When triclinic C22H32N8O10PtS4 (No. 2) is calculated with r²SCAN+rVV10, the SOC-corrected cohesive energy is 4.61 eV atom⁻¹.

When HfTiS4 (C2/m) is calculated with r²SCAN+rVV10, the SOC-corrected cohesive energy is 5.55 eV atom⁻¹.

When triclinic C5H14Cl2N2O3Pt (No. 2) is calculated with r²SCAN+rVV10, the SOC-corrected cohesive energy is 3.99 eV atom⁻¹.

We ran r²SCAN+rVV10 on orthorhombic OsOF3 (No. 63) and found that its SOC-corrected cohesive energy is 4.52 eV atom⁻¹.

When CaZrIr4 (F-43m) is calculated with r²SCAN, the SOC-corrected cohesive energy is 6.18 eV atom⁻¹.

We ran r²SCAN+rVV10 on Rb2TaCl4F2 (C2/m) and found that its SOC-corrected cohesive energy is 4.29 eV atom⁻¹.

When LiZrPtAl (F-43m) is calculated with r²SCAN, the SOC-corrected cohesive energy is 4.94 eV atom⁻¹.

When monoclinic IrP3O9 (No. 9) is calculated with r²SCAN, the SOC-corrected cohesive energy is 5.17 eV atom⁻¹.

When hexagonal Li6WP4 (No. 186) is calculated with r²SCAN, the SOC-corrected cohesive energy is 3.46 eV atom⁻¹.

We ran r²SCAN+rVV10 on Rb3Ta2NCl10 (I4/mmm) and found that its SOC-corrected cohesive energy is 4.18 eV atom⁻¹.

When monoclinic Li2Cu2IrO6 (No. 12) is calculated with r²SCAN, the SOC-corrected cohesive energy is 4.26 eV atom⁻¹.

When monoclinic Mg3HfTi2N6 (No. 12) is calculated with r²SCAN, the SOC-corrected cohesive energy is 5.68 eV atom⁻¹.

We ran r²SCAN+rVV10 on monoclinic C14H10N2O4W (No. 15) and found that its SOC-corrected cohesive energy is 5.39 eV atom⁻¹.

We ran r²SCAN on trigonal RbPt(PO4)2 (No. 147) and found that its SOC-corrected cohesive energy is 4.75 eV atom⁻¹.

We ran r²SCAN on V3WS6 (P6322) and found that its SOC-corrected cohesive energy is 4.85 eV atom⁻¹.

We ran r²SCAN on monoclinic CuCrHfS4 (No. 8) and found that its SOC-corrected cohesive energy is 4.79 eV atom⁻¹.

When tetragonal Ti2Fe2RhIrAl2 (No. 115) is calculated with r²SCAN, the SOC-corrected cohesive energy is 5.42 eV atom⁻¹.

We ran r²SCAN on orthorhombic LiPtRhO4 (No. 74) and found that its SOC-corrected cohesive energy is 4.49 eV atom⁻¹.

When rhombohedral Na6IrO6 (No. 148) is calculated with r²SCAN, the SOC-corrected cohesive energy is 3.75 eV atom⁻¹.

We ran r²SCAN on monoclinic LiPtF5 (No. 15) and found that its SOC-corrected cohesive energy is 3.59 eV atom⁻¹.

We ran r²SCAN on cubic TaIrCuAl (No. 216) and found that its SOC-corrected cohesive energy is 5.90 eV atom⁻¹.

When K2PtCl4F2 (I4/mmm) is calculated with r²SCAN, the SOC-corrected cohesive energy is 3.26 eV atom⁻¹.

We ran r²SCAN on orthorhombic zirconium phosphate tungstate and found that its SOC-corrected cohesive energy is 6.41 eV atom⁻¹.

When monoclinic Rb2Sc2HfS6 (No. 12) is calculated with r²SCAN+rVV10, the SOC-corrected cohesive energy is 5.17 eV atom⁻¹.